DFT results

According to DFT-r2SCAN, Cu₂Na₄SbP [Amm2] has a ΔE_f of -0.4 eV per atom. At the DFT-HSE06 level, MoPtMgO₆ [P312] shows a calculated band gap E_g of 2.6 eV. According to DFT-r2SCAN, a neutral vacant zirconium site in Nb₂Zr₂SrBa₃O₁₂ [P-3] (Zr-rich chemical potentials) has a defect formation energy of 2.2 eV. At the HSE06+D3 level, BiYO₄ [I4₁/a] shows a net magnetization of 0.0 μB per atom. According to DFT-r2SCAN, Ga₇Pd₃La₂ [P-6m2] has a crystal density of 8.09 g cm⁻³, a formation energy with respect to competing phases of 87 meV per atom, a cohesive energy of 4.04 eV per atom and a DOS at E_F of 0.29 per eV per atom. According to DFT-r2SCAN, the (100) facet of NbCdLaSrO₆ [P2₁] has an ionisation energy of 5.9 eV. At the DFT-r2SCAN level, CrSr₃O₅ [P4/ncc] shows a maximum on-site magnetic moment of 1.47 μ_B, a magnetization of 0.00 T and a FM stabilisation energy against the most favourable competing order of -1 meV per magnetic atom. At the RPBE level, the (100) facet of La₂NS [Fd-3m] shows an O adsorption energy (RPBE) of -2.06 eV. At the r2SCAN+rVV10 level, the (010) facet of Pt₂Rh [Cmcm] shows an E_surf of 2.6 J m-2. At the DFT-r2SCAN level, the (010) facet of Zr₂ScGe₃ [Cmcm] shows an E_surf of 1.2 J m-2. According to DFT-PBEsol, Hf2Ni2Sn [P42/mnm] has a net magnetization of 0.0 μB per atom. According to DFT-r2SCAN, Pt6SnBi [I4mm] has an average surface energy of the equilibrium crystal shape of 0.56 J m-2, a Wulff area fraction of the main facet family of 70 %, a flatness of the minimum-surface-energy crystal shape of 4.71, a degree of elongation of the equilibrium particle shape of 1, an ECS sphericity of 0.63 and an energy of formation for a particle 5 nanometres in size of -0.082 eV per atom. According to DFT-PBEsol, ZnAg₂F₄ [Pbam] has a crystal density of 6.55 g cm⁻³ and a formation energy with respect to competing phases of 18 meV per atom. According to r2SCAN+rVV10, cadmium sulfide [Imm2] has a calculated band gap E_g of 1.3 eV. Experimentally, CdS (phase not stated) has a band gap of 2.42 eV (direct, bulk). At the DFT-HSE06 level, MoV₂O₈ [Cm] shows a calculated band gap E_g of 2.3 eV. At the DFT-r2SCAN level, the (100) facet of Sn₅ZrZnO₁₃ [C2/m] shows an E_surf of 1.0 J m-2. At the r2SCAN+rVV10 level, CdLi₄Ge₂Te₂Se₅ [P1] shows a volume per atom of 26 Å^3/atom. According to DFT-r2SCAN, CoFe₂ [P-3m1] has a ΔE_f of -0.2 eV per atom. At the DFT-HSE06 level, Cs2PtTe2S [P-1] shows a calculated band gap E_g of 1.7 eV. According to DFT-r2SCAN, Nb₇Sr₆O₂₁ [R-3] has a volume per atom of 13 Å^3/atom. According to DFT-r2SCAN, the (001) facet of Ag₂Pt₃Ni₂ [I4/mmm] has an E_surf of 1.1 J m-2. According to DFT-r2SCAN, a neutral Zr vacancy in Zr2RhB6 [Pbam] has a vacancy-induced change in total magnetic moment of 0.00 μ_B. At the DFT-r2SCAN level, V₂Sr₂AsO₃ [P4/nmm] shows a crystal density of 5.42 g cm⁻³, a cohesive energy of 5.34 eV per atom and a DOS at E_F of 0.301 per eV per atom. According to DFT-r2SCAN, Mn5Pt5Sb4 [I-4] has a K_0 of 101 GPa. According to DFT-HSE06, AlGaN₂ [Pna2₁] has a ΔE_f of -1.0 eV per atom. At the DFT-r2SCAN level, WTa₁₁La₆CsO₄₀ [P-1] shows a calculated direct gap E_g^dir of 2.29 eV. At the DFT-r2SCAN level, Ba3IrO6 [R-3c] shows a ΔE_f of -2.2 eV per atom. According to r2SCAN+rVV10, against HSE06's band edges, an aluminum-on-silicon substitution in SiSBr₂ [C2/c] (remark: relaxed again to a volume 11% smaller than its try's) has an acceptor ionisation energy (E_A − E_V) of 1.32 eV, a distance of the deepest charge transition level from the closer band edge of 1.32 eV, a defect PL peak position of 2.12 eV and a defect capture barrier E_b (classical) of 1.17 eV. According to DFT-r2SCAN, MoNbZr₄C₂N₂ [Pmma] has a crystal density of 7.39 g cm⁻³, a formation energy with respect to competing phases of 62 meV per atom, a cohesive energy of 7.15 eV per atom and a DOS at E_F of 0.32 per eV per atom. At the DFT-r2SCAN level, Hf₃ScN₄ [P-3m1] shows a net magnetization of 0.0 μB per atom. At the r2SCAN+D4 level, AsTe₂ [C2/m] shows a net magnetization of 0.0 μB per atom. According to DFT-r2SCAN, Pd₂SrAs₂ [P4/nmm] has a net magnetization of 0.0 μB per atom.